Within PW91, ZrHfI8 (space group #3) (remark: doubtful: it includes the strain energy of another functional's geometry) is found to have an energy of mixing from HfI4 and ZrI4 in the P2/c structure of -0.145 meV/atom.